We ran DFT-LDA on PbGeP₂ in P3m1 and found that its energy of formation is 0.19 eV/atom.